rutile SnO2 (P42/mnm, no. 136), Bi incorporated on the Sn sublattice, growth conditions most conducive to defect formation by r²SCAN with HSE06 band edges => formation energy (charge +1, Fermi level at VBM) -0.67 eV
Sr5AgGa2 (I4/mcm), (001) surface, ending in half a plane of Ag over 2 Sr by r2SCAN => surface energy 0.42 J/m²
fluorite CaF2, defect pair of Y incorporated on the Ca sublattice and a Ca monovacancy by HSE06 (remark: the host may rearrange around Y_Ca–v_Ca(-3); at or just beyond a band edge in HSE06) => (−1/−3) level relative to the valence band maximum 9.54 eV, (−1/−3) level's depth below the conduction band minimum -0.09 eV
Pt4Zn3Al (I4/mmm), (101) surface, ending in half a plane of Zn over Pt, Zn, Pt and Al by r2SCAN => surface energy 1.86 J/m²